Calculated properties

[DFT (PBEsol)] tetragonal Pt1 Ti1 Zr1 in I4mm: ρ × λ (directional average) = 12.32 10⁻¹⁶ Ω m², basal-plane resistivity scaling figure of merit (ρ0λ) = 11.24 10⁻¹⁶ Ω m², ρλ along the c-axis = 15.26 10⁻¹⁶ Ω m², ν_VRH = 0.326, aggregate compressional wave velocity VP = 4.818 km s⁻¹, vt (polycrystal) = 2.448 km s⁻¹
[r2SCAN meta-GGA] tetragonal N1 Sc2 V1 Zn1 in P4/mmm: ρ × λ (directional average) = 26.81 10⁻¹⁶ Ω m², basal-plane resistivity scaling figure of merit (ρ0λ) = 34.52 10⁻¹⁶ Ω m², ρλ along the c-axis = 18.54 10⁻¹⁶ Ω m²
[DFT (PBEsol)] hexagonal Ga1 Ni1 Sc1 in P6₃/mmc: ρ × λ (directional average) = 11.10 10⁻¹⁶ Ω m², basal-plane resistivity scaling figure of merit (ρ0λ) = 14.04 10⁻¹⁶ Ω m², ρλ along the c-axis = 7.821 10⁻¹⁶ Ω m², ν_VRH = 0.291, aggregate compressional wave velocity VP = 5.532 km s⁻¹, vt (polycrystal) = 3.002 km s⁻¹
[DFT (PBEsol)] tetragonal Mg1 Nb1 Zn2 in P4/mmm: ρ × λ (directional average) = 14.53 10⁻¹⁶ Ω m², basal-plane resistivity scaling figure of merit (ρ0λ) = 15.13 10⁻¹⁶ Ω m², ρλ along the c-axis = 13.45 10⁻¹⁶ Ω m², ν_VRH = 0.247, aggregate compressional wave velocity VP = 5.545 km s⁻¹, vt (polycrystal) = 3.212 km s⁻¹
[DFT (PBEsol)] tetragonal Au2 Rh1 Sc1 in I4/mmm: ρ × λ (directional average) = 24.45 10⁻¹⁶ Ω m², basal-plane resistivity scaling figure of merit (ρ0λ) = 34.18 10⁻¹⁶ Ω m², ρλ along the c-axis = 15.59 10⁻¹⁶ Ω m², ν_VRH = 0.319, aggregate compressional wave velocity VP = 4.404 km s⁻¹, vt (polycrystal) = 2.272 km s⁻¹
[DFT (PBEsol)] hexagonal La1 Pd1 Sn1 in P6̄m2: ρ × λ (directional average) = 21.11 10⁻¹⁶ Ω m², basal-plane resistivity scaling figure of merit (ρ0λ) = 36.76 10⁻¹⁶ Ω m², ρλ along the c-axis = 11.40 10⁻¹⁶ Ω m², ν_VRH = 0.350, aggregate compressional wave velocity VP = 3.746 km s⁻¹, vt (polycrystal) = 1.801 km s⁻¹
[DFT (PBEsol)] tetragonal Al1 In2 Zr1 in I4/mmm: ρ × λ (directional average) = 17.36 10⁻¹⁶ Ω m², basal-plane resistivity scaling figure of merit (ρ0λ) = 17.12 10⁻¹⁶ Ω m², ρλ along the c-axis = 17.86 10⁻¹⁶ Ω m², ν_VRH = 0.220, aggregate compressional wave velocity VP = 5.040 km s⁻¹, vt (polycrystal) = 3.020 km s⁻¹
[DFT (PBEsol)] tetragonal Ir1 Rh1 W2 in I4/mmm: ρ × λ (directional average) = 7.943 10⁻¹⁶ Ω m², basal-plane resistivity scaling figure of merit (ρ0λ) = 7.460 10⁻¹⁶ Ω m², ρλ along the c-axis = 9.124 10⁻¹⁶ Ω m², ν_VRH = 0.266, aggregate compressional wave velocity VP = 5.632 km s⁻¹, vt (polycrystal) = 3.180 km s⁻¹
[DFT (PBEsol)] tetragonal Ga1 Mo1 Sb1 in I4mm: ρ × λ (directional average) = 58.78 10⁻¹⁶ Ω m², basal-plane resistivity scaling figure of merit (ρ0λ) = 69.31 10⁻¹⁶ Ω m², ρλ along the c-axis = 45.08 10⁻¹⁶ Ω m², ν_VRH = 0.197, aggregate compressional wave velocity VP = 5.744 km s⁻¹, vt (polycrystal) = 3.530 km s⁻¹
[DFT (PBEsol)] Sr4Ag in Pm-3m: ρ × λ (directional average) = 32.60 10⁻¹⁶ Ω m², ν_VRH = 0.251, aggregate compressional wave velocity VP = 3.122 km s⁻¹, vt (polycrystal) = 1.801 km s⁻¹, Debye characteristic temperature from elastic data = 165.1 K
[DFT (PBEsol)] tetragonal Ag2 Cu1 Zr1 in I4/mmm: ρ × λ (directional average) = 12.51 10⁻¹⁶ Ω m², basal-plane resistivity scaling figure of merit (ρ0λ) = 10.43 10⁻¹⁶ Ω m², ρλ along the c-axis = 20.81 10⁻¹⁶ Ω m², ν_VRH = 0.387, aggregate compressional wave velocity VP = 4.351 km s⁻¹, vt (polycrystal) = 1.870 km s⁻¹
[DFT (PBEsol)] tetragonal Nb1 Pt2 in I4/mmm: ρ × λ (directional average) = 13.07 10⁻¹⁶ Ω m², basal-plane resistivity scaling figure of merit (ρ0λ) = 14.13 10⁻¹⁶ Ω m², ρλ along the c-axis = 11.37 10⁻¹⁶ Ω m², ν_VRH = 0.377
[DFT (PBEsol)] tetragonal Cu1 Ta1 Zn2 in P4/mmm: ρ × λ (directional average) = 10.45 10⁻¹⁶ Ω m², basal-plane resistivity scaling figure of merit (ρ0λ) = 8.718 10⁻¹⁶ Ω m², ρλ along the c-axis = 17.36 10⁻¹⁶ Ω m², ν_VRH = 0.307, aggregate compressional wave velocity VP = 4.697 km s⁻¹, vt (polycrystal) = 2.480 km s⁻¹
[DFT (PBEsol)] tetragonal Al2 Pt1 W1 in P4/mmm: ρ × λ (directional average) = 8.787 10⁻¹⁶ Ω m², basal-plane resistivity scaling figure of merit (ρ0λ) = 9.686 10⁻¹⁶ Ω m², ρλ along the c-axis = 7.411 10⁻¹⁶ Ω m², ν_VRH = 0.314, aggregate compressional wave velocity VP = 5.068 km s⁻¹, vt (polycrystal) = 2.639 km s⁻¹
[DFT (PBEsol)] rhombohedral Ga1 La1 Ni1 Zn1 in R3m: ρ × λ (directional average) = 12.44 10⁻¹⁶ Ω m², basal-plane resistivity scaling figure of merit (ρ0λ) = 11.39 10⁻¹⁶ Ω m², ρλ along the c-axis = 15.23 10⁻¹⁶ Ω m², ν_VRH = 0.347, aggregate compressional wave velocity VP = 4.068 km s⁻¹, vt (polycrystal) = 1.970 km s⁻¹
[DFT (PBEsol)] tetragonal Ni1 Y1 Zr2 in P4mm: ρ × λ (directional average) = 12.90 10⁻¹⁶ Ω m², basal-plane resistivity scaling figure of merit (ρ0λ) = 11.21 10⁻¹⁶ Ω m², ρλ along the c-axis = 18.45 10⁻¹⁶ Ω m², ν_VRH = 0.312, aggregate compressional wave velocity VP = 4.544 km s⁻¹, vt (polycrystal) = 2.375 km s⁻¹